First-principles data

Sc6Se3Te4S2, isolated sheet by DFT (PBE) (remark: doubtful: it includes the strain energy of another functional's geometry) → E_mix (reference: Sc2SeTe2 and Sc2SeS2 sheets of the same type) 29.76 meV/atom
Sc4Se2TeS3, isolated sheet by PET-OMAD-S (machine-learned potential) → E_mix (reference: Sc2SeTe2 and Sc2SeS2 sheets of the same type) 0.166 meV/atom
Sc6Se3TeS5, isolated sheet by DFT (PBEsol) (remark: doubtful: the cell and its end members may not have kept one structure) → E_mix (reference: Sc2SeTe2 and Sc2SeS2 sheets of the same type) 2.294 meV/atom
Sc2SeTeS, isolated sheet by PET-OMAD-S (machine-learned potential) → E_mix (reference: Sc2SeTe2 and Sc2SeS2 sheets of the same type) 41.90 meV/atom